| compound | symmetry | case | method | result | measured |
|---|---|---|---|---|---|
| GeBiSbTe4 | P2 | -1.2% biaxial strain in the (001) plane | DFT-PBE | unit-cell edge length a 7.320 Å; unit-cell parameter b 9.054 Å; c 7.475 Å; mass per unit volume 6.478 g/cc; avg. NN distance r$_{NN}$ 2.886 Å; distance from bismuth to the closest atom in its first coordination shell 2.969 Å | - |
| titanium platinum palladium silicide Ti$_{2}$PtPdSi$_{2}$ | Pmn2$_{1}$ | uniaxial [001] strain of +2.4% | DFT-r2SCAN | unit-cell edge length a 3.750 Å; unit-cell parameter b 6.317 Å; c 7.543 Å; mass per unit volume 8.428 g/cc; avg. NN distance r$_{NN}$ 2.495 Å; distance from titanium to the closest atom in its first coordination shell 2.632 Å | - |
| tantalum vanadium carbide TaVC$_{2}$ | P-6m2 | at a pressure of 3 GPa | DFT-PBEsol | unit-cell edge length a 3.010 Å; c 4.987 Å; mass per unit volume 10.86 g/cc; avg. NN distance r$_{NN}$ 2.111 Å; mean distance d$_{avg}$ of the 6 nearest atoms from the V site 2.081 Å | - |
| tungsten molybdenum selenide W$_{3}$MoSe$_{8}$ | P-6m2 | - | rev-vdW-DF2 | unit-cell edge length a 3.302 Å; c 26.15 Å; mass per unit volume 8.600 g/cc; avg. NN distance r$_{NN}$ 2.544 Å; distance from tungsten to the closest atom in its first coordination shell 2.546 Å; maximum first-shell W–neighbour separation r$_{max}$ 2.546 Å | - |
| NbW2MoSe8 | P3m1 | - | PBE+D3(BJ) | unit-cell edge length a 3.315 Å; c 25.39 Å; mass per unit volume 8.167 g/cc; avg. NN distance r$_{NN}$ 2.548 Å | - |
| GeMg$_{2}$O$_{6}$Sn | R3 | - | DFT-PBEsol | unit-cell edge length a 5.132 Å; c 13.87 Å; mass per unit volume 5.289 g/cc; avg. NN distance r$_{NN}$ 1.959 Å | - |
| BrCu$_{2}$N$_{2}$V | P-6m2 | - | DFT (LDA) | unit-cell edge length a 2.935 Å; c 9.209 Å; mass per unit volume 6.913 g/cc; avg. NN distance r$_{NN}$ 2.069 Å | - |
| Ge$_{5}$Si | P3m1 | ε$_{biax}$ = +2.25% in the (11-20) plane | DFT-PBE | unit-cell edge length a 4.101 Å; c 10.11 Å; mass per unit volume 4.483 g/cc; avg. NN distance r$_{NN}$ 2.485 Å; distance from silicon to the closest atom in its first coordination shell 2.471 Å; maximum first-shell Si–neighbour separation r$_{max}$ 2.506 Å | - |
| niobium molybdenum oxide Nb$_{3}$MoO$_{8}$ | C222 | uniaxial [001] strain of +1.5% | DFT-PBEsol | unit-cell edge length a 5.600 Å; unit-cell parameter b 8.563 Å; c 5.749 Å; mass per unit volume 6.055 g/cc; avg. NN distance r$_{NN}$ 1.985 Å; distance from oxygen to the closest atom in its first coordination shell 1.945 Å | - |
| stishovite (O$_{2}$Si) | - | at a pressure of 6 GPa | DFT-PBE | unit-cell edge length a 4.196 Å; c 2.683 Å; mass per unit volume 4.224 g/cc; avg. NN distance r$_{NN}$ 1.768 Å; distance from silicon to the closest atom in its first coordination shell 1.768 Å; maximum first-shell Si–neighbour separation r$_{max}$ 1.815 Å | O2Si (stishovite, P42/mnm) at ambient pressure: a = 4.18, c = 2.667 Å, density = 4.28 g/cm³ (ambient conditions) |
| tantalum niobium vanadium oxide TaNb$_{2}$VO$_{10}$ | Amm2 | ε$_{biax}$ = -1% in the (100) plane | DFT-PBEsol | unit-cell edge length a 7.015 Å; unit-cell parameter b 6.957 Å; c 9.163 Å; mass per unit volume 4.290 g/cc; avg. NN distance r$_{NN}$ 1.809 Å; distance from oxygen to the closest atom in its first coordination shell 1.721 Å | - |
| PtAgCuAl | Pmmm | +1.2% uniaxial strain along [001] | DFT-PBE | unit-cell edge length a 3.618 Å; unit-cell parameter b 3.889 Å; c 4.229 Å; mass per unit volume 10.98 g/cc; avg. NN distance r$_{NN}$ 2.656 Å; distance from copper to the closest atom in its first coordination shell 2.656 Å | - |
| MoSe$_{2}$Te$_{2}$W | P-6m2 | - | PBE+D3(BJ) | unit-cell edge length a 3.387 Å; c 13.21 Å; mass per unit volume 8.769 g/cc; avg. NN distance r$_{NN}$ 2.630 Å | - |
| InSbSe3 | R3m | at 8 GPa | DFT-PBEsol | unit-cell edge length a 3.921 Å; c 24.65 Å; mass per unit volume 7.188 g/cc; avg. NN distance r$_{NN}$ 2.712 Å; distance from selenium to the closest atom in its first coordination shell 2.684 Å; maximum first-shell Se–neighbour separation r$_{max}$ 2.864 Å | InSbSe3 (α, orthorhombic) at ambient pressure: density = 6.16 g/cm³ |
| magnesium manganese niobium oxide Mg$_{2}$Mn$_{2}$Nb$_{2}$O$_{9}$ | P-3c1 | - | PBE+U | unit-cell edge length a 5.288 Å; c 14.47 Å | - |
| Al$_{3}$As$_{2}$GaSb$_{2}$ | P3m1 | - | DFT-PBEsol | unit-cell edge length a 4.176 Å; c 13.78 Å; mass per unit volume 4.342 g/cc; avg. NN distance r$_{NN}$ 2.521 Å | - |
| anatase (O$_{2}$Ti) | - | - | DFT-PBEsol | unit-cell edge length a 3.770 Å; c 9.553 Å; mass per unit volume 3.908 g/cc; avg. NN distance r$_{NN}$ 1.928 Å; distance from oxygen to the closest atom in its first coordination shell 1.928 Å; maximum first-shell O–neighbour separation r$_{max}$ 1.982 Å | a = 3.78, c = 9.51 Å (anatase, single crystal), density = 3.9 g/cm³ (anatase, specific gravity) |
| Al$_{3}$AsIn$_{5}$P$_{7}$ | Cm | ε$_{biax}$ = -1.5% in the (001) plane | DFT-PBEsol | unit-cell edge length a 7.998 Å; unit-cell parameter b 8.010 Å; c 12.34 Å; mass per unit volume 4.204 g/cc; avg. NN distance r$_{NN}$ 2.441 Å; distance from indium to the closest atom in its first coordination shell 2.516 Å | - |
| β-Sn | I41/amd | -1.6% uniaxial strain along [110] | DFT-PBE | unit-cell edge length a 5.904 Å; c 3.238 Å; mass per unit volume 6.987 g/cc; avg. NN distance r$_{NN}$ 3.061 Å; distance from tin to the closest atom in its first coordination shell 3.061 Å; maximum first-shell Sn–neighbour separation r$_{max}$ 3.238 Å | unstrained Sn (white tin, tetragonal, I41/amd): a = 5.831, c = 3.182 Å; unstrained Sn (β (white), I41/amd): density = 7.31 g/cm³ (293 K) |
| hafnium titanium nitride Hf$_{3}$TiN$_{4}$ | C2/m | ε$_{biax}$ = +0.75% in the (010) plane | DFT-PBE | unit-cell edge length a 10.58 Å; unit-cell parameter b 3.160 Å; c 5.547 Å; mass per unit volume 11.63 g/cc; avg. NN distance r$_{NN}$ 2.231 Å; distance from hafnium to the closest atom in its first coordination shell 2.226 Å | - |
| GeS$_{5}$SeSn$_{2}$ | - | 2D sheet | DFT-PBE | unit-cell edge length a 6.316 Å; unit-cell parameter b 10.91 Å; avg. NN distance r$_{NN}$ 2.498 Å; distance between the outermost atomic planes 3.050 Å | - |
| GeSi4 | Cm | +1% biaxial strain in the (100) plane | DFT-PBE | unit-cell edge length a 12.96 Å; unit-cell parameter b 3.950 Å; c 9.669 Å; mass per unit volume 2.865 g/cc; avg. NN distance r$_{NN}$ 2.388 Å; distance from germanium to the closest atom in its first coordination shell 2.428 Å | - |
| tungsten titanium carbide WTi$_{4}$C$_{5}$ | R-3m | ε$_{biax}$ = -0.75% in the (0001) plane | DFT-PBEsol | unit-cell edge length a 3.016 Å; c 37.56 Å; mass per unit volume 7.332 g/cc; avg. NN distance r$_{NN}$ 2.139 Å; distance from tungsten to the closest atom in its first coordination shell 2.152 Å; maximum first-shell W–neighbour separation r$_{max}$ 2.152 Å | - |
| 2H-MoSSe | P6$_{3}$mc | at a pressure of 1 GPa | r2SCAN+D3(BJ) | unit-cell edge length a 3.224 Å; c 12.46 Å; mass per unit volume 6.128 g/cc; avg. NN distance r$_{NN}$ 2.441 Å; mean distance d$_{avg}$ of the 6 nearest atoms from the Mo site 2.460 Å | - |